DFT results

| crystal | symmetry | system | theory | remark | result |
|---|---|---|---|---|---|
| CH3N(CH2)CH2CH2N(CH3)CH3 adsorbed on Al/Ni-terminated NiAl(110) | - | - | optB88-vdW//rev-vdW-DF2 | the same calculation in rev-vdW-DF2 missed its lab check | formation energy (against CH4(g), NH3(g) and H2(g)) 4.90 eV |
| the gas-phase dissociative electron attachment e⁻ + TeO2Cl → TeOCl⁻ + O | - | - | PBE0-D3(BJ)//ωB97X-D3(BJ) | not checked against measurements; a ground state's spin is unsure | thermochemical threshold energy at 0 K 0.19 eV |
| V6O13 | C2/m | - | r2SCAN+rVV10//rev-vdW-DF2 | not checked against measurements; its phonons are doubtful; open d shells are described poorly without a U | harmonic enthalpy of formation at 298 K (from solid V and O2 gas at 1 bar) -2.624 eV/atom |
| InP | F-43m | slip by 1/6[11-2] on (111), in the glide set, beside an intrinsic fault, as in twinning | r2SCAN meta-GGA | not checked against measurements | unstable stacking fault energy (relaxed only along the normal, relative to the perfect crystal) 1114 mJ/m²; fraction of the slip at the energy's maximum (relaxed only along the normal) 0.5; greatest restoring stress (relaxed only along the normal) 14.91 GPa; fault energy after the whole slip (relaxed only along the normal, relative to the perfect crystal) 21.5 mJ/m² |
| 4H-SiC | - | oxygen–hydrogen complex (O_C–H_i), 4H polytype, charge +1, C1 symmetry, local vibrational mode: the 3rd highest of 4, a bend or wag of H across its bonds to Si and Si | r2SCAN meta-GGA | the structure may be metastable in r2SCAN; may lie within the host's longitudinal optical band | share of the mode's kinetic energy (on the defect's H) 0.59; share of the mode's kinetic energy (on a nearby C, the higher in share of 2 such) 0.17; share of the mode's kinetic energy (on a nearby C, the lower in share of 2 such) 0.16; angle of the motion from the c axis (for the defect's H) 47 degrees |
| ZnInGaO4 | R3m | Er on In's site, ordered model, neutral, 1e20 defects/cm³, averaged over directions | r2SCAN + T-matrix and Boltzmann transport | this method missed its lab check; the real, disordered material conducts heat much less well | lattice thermal conductivity at 300 K (with only the defect's mass change) 23.6 W/(m K); lattice thermal conductivity at 300 K (with only the defect's force-constant change) 24.1 W/(m K) |
| Na adatom on a free-standing 1H-WSe2 monolayer with two neighbouring V_Se2 column vacancies, top and bottom Se missing in each | - | - | HSE06+rVV10 on r2SCAN+rVV10 geometries | not checked against measurements; leaving the opening costs more | barrier to pass through the sheet from where it lands 1.11 eV |
| [Hf(OH)6]2- + C6H8O7 = [Hf(C6H5O7)(OH)3]2- + 3 H2O (aqueous) | - | ligand, in any protonation state: citrate | r2SCAN-D4/SMD//B3LYP-D4 with 12 explicit outer waters | not checked against measurements, and ωB97M-V/SMD's mean absolute error on binding constants is 1.8 log units; a structure keeps a stray imaginary mode | log10 of the equilibrium constant at 25 °C 18.0 |
| wurtzite Al0.75Sc0.25N with Si on 4.17% of the cation sites and C on 4.17% of the anion sites | - | stress-free, one quasi-random Al34Sc12Si2C2N46 cell | DFT-LDA | the same calculation in r2SCAN+rVV10 missed its lab check | electromechanical coupling kt² 21.6 % |
| wurtzite AlN with Gd on 16.7% of the cation sites | - | (0001) film at -1% biaxial strain, one quasi-random Al40Gd8N48 cell, single domain | DFT (PBEsol) | not checked against measurements | elastic constant C11 303 GPa; elastic constant C12 142 GPa; elastic constant C13 117 GPa; elastic constant C33 294 GPa; elastic constant C44 80 GPa |
| transition state of the gas-phase reaction RuO4 + SiH3NHSiH3 → RuO3(N(SiH3)2)(OH) | - | singlet path; second reactant: a molecular model of an imide bridge; surface modeled: silicon nitride | ωB97X-D3(BJ) | spin-contaminated | magnitude of the imaginary frequency 1501 cm-1; total Hirshfeld charge on the first reactant's atoms 0.06 e; magnitude of the net spin population on the first reactant's atoms 0.16 |
| gaseous ReO2(OH)⁻ | - | doublet, anion of: hydroxodioxorhenium | ωB97X-D3(BJ) | - | zero-point energy 0.506 eV; lowest harmonic wavenumber 173 cm-1; highest harmonic wavenumber 3823 cm-1 |
| F-43m phase of SiGe with Tl-for-Ge substitution at 6.25% of the Ge positions (doping level 1.5×10²¹ cm⁻³) | - | ordered alloy, neutral dopants in a periodic supercell, undoped r2SCAN lattice parameters, without SOC | r2SCAN meta-GGA | not checked against measurements | dopant scattering potential for holes (rms matrix element times cell volume, between states 0.80 Å⁻¹ apart and 0.36 eV from the band edge) 150 eV Å³ |
| wurtzite Al0.67Sc0.33N co-doped with Mg on 2.08% of cation sites and O on 2.08% of anion sites | - | unstressed single-domain crystal, disorder represented by a single Al31Sc16MgN47O quasirandom cell | r2SCAN meta-GGA | the same calculation in r2SCAN+rVV10 missed its lab check | piezoelectric constant d33 23.2 pm/V; piezoelectric constant d31 -8.4 pm/V; piezoelectric constant d15 -2.2 pm/V; piezoelectric constant d33,f of a clamped film (along c) 12.43 pm/V |
| dissociation of adsorbed CH into adsorbed C and H atoms on the Co/Si-terminated CoSi(100) surface | - | - | harmonic transition-state theory on rev-vdW-DF2 | this method missed its lab check on barriers | log10 of the forward rate constant in s⁻¹ (200 °C) -4.7; log10 of the forward rate constant in s⁻¹ (300 °C) -1.5; log10 of the forward rate constant in s⁻¹ (400 °C) 0.7 |
| α-cristobalite SiO2(101) slab terminated by 4.9 single Si–OH groups per nm² of surface | - | etch step (*O)2SiF2 + MeOH(g) → (*O)SiF2(OCH3) + *OH (MeOH breaking the Si-O back bond; once the site has reacted with 1 HF), simulation box with 1.63 nm² in-plane area | transition-state theory on RPBE//r2SCAN+rVV10 | r2SCAN+rVV10 missed its lab check on barriers; a higher saddle may lie on the way | log10 of the rate of crossing the barrier in s⁻¹ (from the gas at 1 Torr, per free site, 250 °C) -10.6; log10 of the rate of crossing the barrier in s⁻¹ (from the gas at 1 Torr, per free site, 600 °C) -5.9; log10 of the rate constant of crossing the barrier in s⁻¹ (from the adsorbed state, 25 °C) -13.8; log10 of the rate constant of crossing the barrier in s⁻¹ (from the adsorbed state, 250 °C) -3.0; log10 of the rate constant of crossing the barrier in s⁻¹ (from the adsorbed state, 600 °C) 2.8 |
| fluorite-type PtIn2 | - | - | r2SCAN + spin-orbit coupling | not checked against measurements | product ρλ of resistivity and mean free path (constant mean free path) 9.81 ×10⁻¹⁶ Ω m² |
| 2×1-reconstructed Si(001), otherwise H-terminated | - | reaction SiHCl(g) → SiHCl* (addition to dangling bonds; the Si atom bridges the two sites) at the two atoms of one dimer (bare Si and bare Si), slab model with a 2.36 nm² lateral cell | r2SCAN+rVV10 | not checked against measurements; one of the step's bonds has already formed | adsorption energy before reaction (negative if bound) -2.17 eV |
| gaseous Sc(NH2)3 | - | - | PBE0-D3(BJ) | - | Sc-N distance (centre to ligand) 1.994 Å; intrinsic atomic orbital charge on the central Sc 1.40 e; Bader charge on the central Sc 2.03 e |
| MoO2Cl2 on CH3-precovered Mo(321) (7.2 CH3/nm²) | - | slab area 1.11 × 10⁻¹⁴ cm² per cell | r2SCAN+rVV10//rev-vdW-DF2 | the same calculation in rev-vdW-DF2 missed its lab check on clean surfaces; the layer rearranges into a higher form than its reference, and a lower one may exist; the search may have missed a lower arrangement of the layer | adsorption energy (negative if bound) -4.23 eV |
| a Si vacancy near the interface of SiO2 on 4H-SiC(11-20) | - | 3.8 Å into the 4H-SiC from interface 2, at a site bonded to 4 C | r2SCAN meta-GGA | one site in one model; the defect moves or rebonds away from this site; the same calculation in HSE06 missed its lab check | effective correlation energy U (charge +1) 0.76 eV; effective correlation energy U (charge 0) -0.44 eV; effective correlation energy U (charge -1) 0.71 eV |
| fluorite-type CoSi2 | Fm-3m | Zr on Co's site next to a vacancy of Co, in the lowest form on its migration path | RPBE | a rival form or path lies close; not checked against measurements | relaxation volume 12.3 Å³ |
| CuAl | C2/m | (110) surface, outer planes as cut: Cu/Cu/Al/Cu at depths of 0.0/0.4/0.6/1.0 Å, axes: 12.1 × 4.1 × 6.9 Å | r2SCAN+rVV10//rev-vdW-DF2 | not checked against measurements | work function 4.51 eV |
| L21 Ru2NbAl | - | - | DFT (PBEsol) | not checked against measurements; it has a gap in HSE06, so may be no metal | product ρλ of resistivity and mean free path (constant mean free path) 86.7 ×10⁻¹⁶ Ω m² |
| K in place of Pb at the 180° domain wall on (100) in tetragonal PbTiO3 | - | with a and b clamped to SrTiO3, charge -1, defect at (0, 0, 0) of the non-polar parent's cell, one defect per 65 Å² of wall, wall moving held flat | HSE06 on r2SCAN+rVV10 geometries | not checked against measurements; may not be converged with the cell's length | barrier for the same area of wall without the defect 0.402 eV |
| dissociative electron attachment to gas-phase ZrOCl2 yielding O⁻ and ZrCl2 | - | - | CCSD(T)//ωB97X-D3(BJ) | not checked against measurements | thermochemical threshold energy at 0 K 6.32 eV |
| SiCl2* on Si-terminated Mo3Si(110) | - | - | detailed balance with unit sticking on optB88-vdW//rev-vdW-DF2 | the same calculation in rev-vdW-DF2 missed its lab check on binding energies | log10 of the desorption rate constant in s⁻¹ (200 °C) -6.7; log10 of the desorption rate constant in s⁻¹ (300 °C) -2.6; log10 of the desorption rate constant in s⁻¹ (400 °C) 0.3 |
| formation of the CrOCl(NH2)⁺/O⁻ ion pair in electron collisions with free CrO2Cl(NH2) molecules | - | - | ωB97M-V//ωB97X-D3(BJ) | not checked against measurements; unsure, as CCSD(T) disagrees; the double hybrid and the other functionals disagree; spin-contaminated | thermochemical threshold energy at 0 K 11.72 eV |
| gaseous [GeH2]2 | - | - | PBE0-D3(BJ) | - | Ge-H distance (centre to ligand) 1.533 Å; intrinsic atomic orbital charge on the central Ge 0.11 e; Bader charge on the central Ge 0.64 e; distance between the two central atoms 2.262 Å |
| amorphous oxide with a metal composition of In:Ga:Zn = 4:1:1 | - | O atom (bonded to 3 In and 1 Zn at 2.00 to 2.41 Å), non-defective cell, melt-quench realization 3 | r2SCAN with semicore states | such values missed their lab check; a learned potential made the glass | quadrupole coupling C_Q of ¹⁷O -0.91 MHz |
| a-Si3N4 with 4.3 NH2/nm² and 4.3 NH/nm² | - | inhibitor layer of trichloro(propyl)silane (bound by Si(nPr)Cl3 + H* → SiC3H7Cl2* + HCl), 1.16 nm² of surface per supercell | rev-vdW-DF2//r2SCAN+rVV10 | r2SCAN+rVV10 missed its lab check on layers' densities and losses; one patch of a glass that a learned potential made; sensitive to the site; the slab has a lower form | reaction energy per added molecule (from 0 to 0.9 per nm²) -0.52 eV; reaction energy per added molecule (from 0.9 to 1.7 per nm²) -0.21 eV; reaction energy per added molecule (from 1.7 to 2.6 per nm²) 0.13 eV; reaction energy per added molecule (from 2.6 to 3.4 per nm²) 0.72 eV |
| a-Si:H with 10 at.% H (H12Si108 model) | - | reaction Si-H + H2 → Si-H + H2 of one molecule with one Si-H bond, at a 1.5 Å bond chosen as representative, where the Si under attack has one H neighbor at 1.50 Å and three Si at 2.33, 2.35 and 2.48 Å, and the leaving H is bound to 1 Si | rev-vdW-DF2 on r2SCAN+rVV10 geometries | the same calculation in r2SCAN+rVV10 missed its lab check on reaction energies; a learned potential made the glass; some cells of the glass have a lower form; an exchange, so it measures only a rearrangement of the glass | reaction energy (from the free gas and the empty glass, with the by-product removed to the gas, negative if favourable) 0.00 eV |